Calculated properties

At the DFT-HSE06 level, willemite-type Zn2GeO4 (remark: doubtful) shows an orientationally averaged effective hole mass (harmonic average) of 3.591 m_e.
According to TASK, Cu3AgCd2Ge2S4Se4 (C2) has an orientationally averaged effective hole mass (harmonic average) of 0.436 m_e.
According to DFT-HSE06, K4Li2AlGaP4 (I222) (remark: doubtful) has an orientationally averaged effective hole mass (harmonic average) of 1.579 m_e.
According to HSEsol, Tl2ReBr6 (C2/m) (remark: not the ground state) has an orientationally averaged effective hole mass (harmonic average) of 1.290 m_e and a largest atomic spin magnetic moment of 2.198 μB.
At the TM level, Au2AlGaGe2Se8 (C2) (remark: doubtful) shows an orientationally averaged effective hole mass (harmonic average) of 1.297 m_e.
According to r2SCAN+D3(BJ), a sheet of SnZrBr6 (C2/m) (1 layer) has an orientationally averaged effective hole mass (harmonic average) of 0.289 m_e.
At the rev-vdW-DF2 level, Sn3Se4S2 (Cm) (remark: doubtful) shows an orientationally averaged effective hole mass (harmonic average) of 0.891 m_e.
At the r2SCAN+rVV10 level, a 2D sheet of TiSnPtSe6 (P312) (1 layer thick) shows an orientationally averaged effective hole mass (harmonic average) of 0.276 m_e.